Computed values

Within r²SCAN molecular dynamics, the recoil ejection of MoBr from the surface of initially bare Mo(110), then modified (added Br: 3.6 per nm²) (kick along the outward normal to the group MoBr as a whole with ligands that it shared with its neighbours, which has 10 Mo-Mo and 2 Br-Mo bonds to the surface and whose Mo lies 2.07 Å below the highest atom, 0.84 nm² cell at 0 K, one trajectory after a recoil of 9.744 eV) is found to have a largest displacement in the slab (as the MoBr comes clear) of 0.26 Å.

Within r²SCAN molecular dynamics, the recoil ejection of H2O from the surface of rearranged form of bare monoclinic HfO2(001), then modified (added HCl: 11.4 per nm²) (kick along the outward normal to the group H2O as a whole, which has 1 O-Hf bond to the surface and whose O lies 2.31 Å below the highest atom, 1.06 nm² cell at 0 K, one trajectory after a recoil of 1.796 eV) (remark: may be off, as the trajectory didn't conserve energy well) is found to have a largest displacement in the slab (as the H2O comes clear) of 1.04 Å.